First-principles data

formula & symmetry & case & theory & remark & result \\
\hline
monoclinic HfO2 & P21/c & Lu on Hf's site next to W on Hf's site, charge -1, spin 1, about C1 symmetry, nucleus: O with 1 W at 1.99 Å, 1 Hf at 2.03 Å and 1 Lu at 2.27 Å, 1.99 Å from the atom with the most spin & HSE06 hybrid DFT & - & ¹⁷O principal hyperfine coupling constant (smallest in magnitude) 1.08 MHz; principal component of A(¹⁷O) with the second-largest magnitude 4.57 MHz; ¹⁷O HFC principal value A$_{ii}$ (greatest in magnitude) -5.19 MHz; core contribution to the ¹⁷O Fermi contact term 1.69 MHz \\
the reaction SiH2Cl2* → SiHCl2* + H* on Si-terminated IrSi(011) (axes b < a < c) precovered with 8.9 Cl per nm² & - & 1.57 nm² cell & harmonic transition-state theory on RPBE//rev-vdW-DF2 & the reactant is unbound in this method, so this means little & log10 of the rate constant of the forward reaction in s⁻¹ at 200 °C -9.2; log10 of the rate constant of the forward reaction in s⁻¹ at 300 °C -5.7; log10 of the rate constant of the forward reaction in s⁻¹ at 400 °C -3.2 \\
Ni(CH$_2$CHCH$_2$)$_2$ adsorbate on NiAl(100), Al-terminated & - & - & rev-vdW-DF2 & - & ΔZPVE on adsorption -0.06 eV; Bader net charge Q$_{ads}$ -3.41 e; adsorbate-induced work function change, one adsorbate per 1.0 nm² -0.35 eV; top harmonic vibrational frequency of the adsorbed species 3087 cm-1 \\
the gas-phase protolysis Mo(CH2CHCH2)4 + HCOOH → Mo(CH2CHCH2)3(HCOO) + CH3CHCH2 & - & - & transition-state theory with Eckart tunneling on ωB97M-V//ωB97X-D3(BJ) & this method missed its lab check on rates; part of the path wasn't followed, so the barrier may be higher & log10 rate constant (cm3 molecule-1 s-1, 100 °C, high-P limit) -26.9; log10 rate constant (cm3 molecule-1 s-1, 200 °C, high-P limit) -24.2; log10 rate constant (cm3 molecule-1 s-1, 300 °C, high-P limit) -22.4; log10 rate constant (cm3 molecule-1 s-1, 400 °C, high-P limit) -21.1 \\
β-Si3N4 & P63/m & Al on Si's site next to B on Si's site, charge -1, spin 1/2, about Cs symmetry, nucleus: Si with 4 N at 1.71 to 1.78 Å, 1.78 Å from the atom with the most spin & HSE06 hybrid DFT & the isotropic part lacks core polarization & ²⁹Si isotropic hyperfine coupling constant 29.9 MHz; ²⁹Si anisotropic hyperfine parameter b (with A∥ = a + 2b) -0.48 MHz \\
ordered In$_{0.5}$Al$_{0.5}$P & P-4m2 & Ir$_{\mathrm{Al}}$ & DD-RSH-CAM & a lower state may be missing & spectral width of the emission at T = 300 K (h⁺ capture, initial q = -1) 0.26 eV \\
Ta on Se's site in free-standing monolayer 2H-WSe2 & - & - & HSE06 hybrid DFT & such values missed their lab check & ε(+/0) − E$_v$ 1.12 eV; E$_c$ − ε(+/0) 0.96 eV; ε(+1/0) vs. vacuum -4.36 eV; ε(0/-) − E$_v$ 1.92 eV; E$_c$ − ε(0/-) 0.16 eV; ε(0/-1) vs. vacuum -3.55 eV \\
bare WC(0001), ending in W & - & ordered monolayer of the thiol C8H18S (R-SH → RS* + ½ H2, R = octyl), 5.47 molecules per nm², 2 per cell & rev-vdW-DF2 & not checked against measurements & ΔE$_{rxn}$ per molecule (vs uncoated surface + gas, negative if favourable) -2.78 eV; SAM formation energy per area vs the unfunctionalized surface and gas-phase precursor (favorable when negative) -15.2 eV/nm²; substrate workfunction (WF) before SAM deposition 5.11 eV \\
amorphous-phase TiSi$_2$O$_6$ & - & one He atom, guest in the most stable position of one cell, its centre 2.76 Å from the nearest atom of the empty glass, nearest guest–host pair He–O at 2.84 Å & rev-vdW-DF2 on r2SCAN+rVV10 geometries & not checked against measurements; a learned potential made the glass; bonds of the glass change; counted from a lower form of the glass & E(host + dissolved gas) − E(host) − E(free gas) -0.04 eV \\
Ge(110):H with one H on every top-layer Ge atom, after uptake of 2.9 HCl per nm² & - & reaction HCl(g) → HCl(surface, split or whole), surface unit cell of 1.36 nm² & RPBE//r2SCAN+rVV10 & r2SCAN+rVV10 missed its lab check on metals; a rebuilt layer, which a real surface needn't reach & mean energy of reaction for building up this coverage from zero 0.11 eV; incremental reaction energy, averaged from 2.2 per nm² up to this coverage 0.53 eV \\
ferroelectric lithium tantalate & - & Nb$_{\mathrm{Li}}$ & r2SCAN with HSE06 band edges & less sure for a partly filled d or f shell; a charge may not be stable; the host's gap is unsure & ε(0/-) − E$_v$ 4.71 eV; E$_c$ − ε(0/-) 0.73 eV; ε(-/2-) − E$_v$ 4.71 eV; E$_c$ − ε(-/2-) 0.72 eV \\
yttrium and vanadium co-doped HfO$_2$, monoclinic P21/c polymorph, 3.12% and 3.12% of cation sites respectively & - & zero external stress, random alloy modelled by one Hf$_{30}$YVO$_{64}$ SQS & DFT-LDA & not checked against measurements & short lattice constant of the pseudocubic cell 5.046 Å; median of the three pseudocubic lattice parameters 5.141 Å; longest cell edge in the pseudocubic setting 5.210 Å \\